La₂C₂P₄ClF [#6] by PET-MAD-S 1.6 (machine-learned potential) (remark: doubtful: it relaxed to a cell whose proportions differ from the given one's by over 8%; without LO-TO splitting) => highest-frequency Γ mode without LO–TO splitting 1319 1/cm
PdNiMn₂ [#129] by r2SCAN meta-GGA (remark: not the ground state; doubtful: it relaxed to a cell whose proportions differ from the given one's by over 8%; without LO-TO splitting) => highest-frequency Γ mode without LO–TO splitting 252 1/cm
HfCo₆Ge₄ [#187] by DFT (PBEsol) (remark: without LO-TO splitting) => highest-frequency Γ mode without LO–TO splitting 336 1/cm
HgPbSe₂ [#166] by PET-OMAD-S (machine-learned potential) (remark: without LO-TO splitting) => highest-frequency Γ mode without LO–TO splitting 142 1/cm
Al₃In₂N₄P [#119] by PET-OMAD-S (machine-learned potential) (remark: without LO-TO splitting) => highest-frequency Γ mode without LO–TO splitting 681 1/cm
C₆H₆N₂OS₂ [#4], at 0.5 GPa by rVV10 (remark: without LO-TO splitting) => highest-frequency Γ mode without LO–TO splitting 3402 1/cm
Al₂GaP₃ [#156] by MACE-MPA-0 (machine-learned potential) (remark: without LO-TO splitting) => highest-frequency Γ mode without LO–TO splitting 436 1/cm
Zr₅RuN₅ [#12] by PET-OMAD-S (machine-learned potential) (remark: without LO-TO splitting) => highest-frequency Γ mode without LO–TO splitting 585 1/cm
Al₅Ag₃ [#8] by PET-MAD-S 1.6 (machine-learned potential) (remark: without LO-TO splitting) => highest-frequency Γ mode without LO–TO splitting 322 1/cm
HgN₆ [#14] by PET-OMat-S+D3(BJ) (machine-learned potential) (remark: without LO-TO splitting) => highest-frequency Γ mode without LO–TO splitting 2235 1/cm
GaSrSiH [#156], -2.4% biaxial strain in the (10-10) plane by SOGGA (remark: doubtful: the differences between the cells may be largely numerical noise or rounding; without LO-TO splitting) => highest-frequency Γ mode without LO–TO splitting 1101 1/cm
Cu₄Pd₂Ti [#12] by PET-MAD-S 1.6 (machine-learned potential) (remark: without LO-TO splitting) => highest-frequency Γ mode without LO–TO splitting 261 1/cm
BAlPSb [#115] by DFT (PBEsol) (remark: without LO-TO splitting) => highest-frequency Γ mode without LO–TO splitting 591 1/cm
SnPd₅ [#59] by DFT (PBEsol) (remark: without LO-TO splitting) => highest-frequency Γ mode without LO–TO splitting 213 1/cm
Al₆N₅Sb [#146] by PET-OMAD-S (machine-learned potential) (remark: without LO-TO splitting) => highest-frequency Γ mode without LO–TO splitting 677 1/cm
AuAgK₂Rb₂Sb₂ [#6] by PET-MAD-S 1.6 (machine-learned potential) (remark: without LO-TO splitting) => highest-frequency Γ mode without LO–TO splitting 189 1/cm
MoRu4Co3 [Cmm2] by PET-OMat-S (machine-learned potential) (remark: without LO-TO splitting) => highest-frequency Γ mode without LO–TO splitting 261 1/cm
Sn₃Ge₅ [#215] by DFT-LDA (remark: without LO-TO splitting) => highest-frequency Γ mode without LO–TO splitting 250 1/cm
Fe₂CuSi [#225] by MACE-MPA-0 (machine-learned potential) (remark: without LO-TO splitting) => highest-frequency Γ mode without LO–TO splitting 267 1/cm
BaSiV2O8 [P-3m1] by CHGNet 0.3.0 (machine-learned potential) (remark: without LO-TO splitting) => highest-frequency Γ mode without LO–TO splitting 1046 1/cm
rutile MnF₂ [#136] by DFT (PBEsol) (remark: without LO-TO splitting) => highest-frequency Γ mode without LO–TO splitting 458 1/cm; vs experiment: highest zone-centre phonon = 476 cm⁻¹ (rutile, single crystal, 298 K, B2g, highest Raman-active mode; infrared modes not listed, Raman scattering)
CuInSSe [#12] by PET-OMAD-S (machine-learned potential) (remark: without LO-TO splitting) => highest-frequency Γ mode without LO–TO splitting 312 1/cm
Sn₂Sc₂Ba₂O [#139] by MACE-MPA-0 (machine-learned potential) (remark: without LO-TO splitting) => highest-frequency Γ mode without LO–TO splitting 312 1/cm
C₂H₆Cd [#14], at 6 GPa by PET-OMAD-S+D3(BJ) (machine-learned potential) (remark: doubtful: it relaxed to a cell whose proportions differ from the given one's by over 8%; without LO-TO splitting) => highest-frequency Γ mode without LO–TO splitting 3130 1/cm
Sn5C4Si [Cm] by SevenNet-0 (machine-learned potential) (remark: without LO-TO splitting) => highest-frequency Γ mode without LO–TO splitting 1110 1/cm
Zn₄RuLa [#216] by rVV10 (remark: without LO-TO splitting) => highest-frequency Γ mode without LO–TO splitting 250 1/cm
C₁₆H₁₅ [#2], at 2 GPa by r²SCAN+D3(BJ) (remark: without LO-TO splitting) => highest-frequency Γ mode without LO–TO splitting 3213 1/cm
ZrSi₅N₈ [#82] by PET-OMAD-S (machine-learned potential) (remark: without LO-TO splitting) => highest-frequency Γ mode without LO–TO splitting 953 1/cm
Ag₄SbBi [#216] by DFT (PBEsol) (remark: without LO-TO splitting) => highest-frequency Γ mode without LO–TO splitting 222 1/cm
BiAu₂Sr₂ [#65] by DFT (PBEsol) (remark: without LO-TO splitting) => highest-frequency Γ mode without LO–TO splitting 128 1/cm
Ga₃LaMg₄ [#123] by DFT (PBEsol) (remark: without LO-TO splitting) => highest-frequency Γ mode without LO–TO splitting 276 1/cm
GaWI₆ [#216] by HSE06 hybrid DFT (remark: without LO-TO splitting) => highest-frequency Γ mode without LO–TO splitting 173 1/cm